[PW91] β-silicon nitride in #176, In substitutional on Si (In_Si), 1 in 12 (remark: doubtful): net spin moment of the cell = 0.379 μB, largest spin moment on one atom = 0.168 μB
[optB88-vdW] ordered Ge1.5Si1.5N4 in #5, neutral vacancy on the Ge sublattice (V_Ge) (site 2 of 2), 28-atom cell: net spin moment of the cell = 4 μB, largest spin moment on one atom = 0.580 μB
[DFT (PBEsol)] YVO4 in I41/amd, Ti substituting for V, 1 in 6: net spin moment of the cell = 1 μB, largest spin moment on one atom = 0.104 μB
[DFT (PBE)] double perovskite Sr2CaTeO6, N substitutional on O (N_O) (site 3 of 3), 4.17% N: net spin moment of the cell = 1 μB, largest spin moment on one atom = 0.881 μB
[DFT (PBEsol)] gallium(II) sulfide (GaS), Zn substitutional on Ga (Zn_Ga) in a sheet, 1 in 18: net spin moment of the cell = 1 μB, largest spin moment on one atom = 0.118 μB
[DFT-LDA] carbon (C) in #12, neutral H in an interstitial position (H_i), 36-atom cell: net spin moment of the cell = 1 μB, largest spin moment on one atom = 0.223 μB
[r2SCAN+D3(BJ)] Cd6S5Se in P3m1, Ag substituting for Cd (site 3 of 6), 16.7% Ag (remark: doubtful): net spin moment of the cell = 0.198 μB, largest spin moment on one atom = 0.071 μB
[DFT-LDA] W2MoS3Se3, I substituting for Se (site 3 of 3) in a sheet, 16.7% I (remark: doubtful): net spin moment of the cell = 0.308 μB, largest spin moment on one atom = 0.133 μB
[HSE06 hybrid DFT] LiSbSe2 in #11, Ge substitutional on Sb (Ge_Sb), 25% Ge (remark: doubtful: a missing or small moment may come from starting with too little spin, or none): net spin moment of the cell = 0.000 μB, largest spin moment on one atom = 0.000 μB
[DFT (PBE)] InScO3 in P63/mmc, neutral Sc interstitial, 30-atom cell (remark: doubtful): net spin moment of the cell = 0.450 μB, largest spin moment on one atom = 0.046 μB
[AM05] ScGaAl2O6 in #146, Ge substitutional on Al (Ge_Al) (site 2 of 2), 1 in 8: net spin moment of the cell = 0.929 μB, largest spin moment on one atom = 0.189 μB
[r2SCAN meta-GGA] potassium nitrate-III, Ba substitutional on K (Ba_K), 1 in 7: net spin moment of the cell = 0.998 μB, largest spin moment on one atom = 0.125 μB
[DFT (PBE)] ordered Na0.5Li0.5NO3 in #148, Ca substitutional on Li (Ca_Li), 1 in 4 (remark: doubtful: the moment doesn't fit the electron count, so bands are partly filled on this k-mesh): net spin moment of the cell = 0.777 μB, largest spin moment on one atom = 0.057 μB
[optB88-vdW] ScAlP2 in #156, Si substitutional on P (Si_P) (next to 1 Al and 3 Sc), 5.56% Si: net spin moment of the cell = 0.997 μB, largest spin moment on one atom = 0.184 μB
[vdW-DF-C09] CoCO3 in R-3c, neutral Co vacancy, 40-atom cell (remark: doubtful: the moment doesn't fit the electron count, so bands are partly filled on this k-mesh): net spin moment of the cell = 3.416 μB, largest spin moment on one atom = 2.637 μB
[DFT (PBEsol)] WMoS4 in P-6m2, Sb substituting for Mo, under +2% of biaxial strain in the (0001) plane, 1 in 4 (remark: doubtful: the moment doesn't fit the electron count, so bands are partly filled on this k-mesh): net spin moment of the cell = 0.850 μB, largest spin moment on one atom = 0.221 μB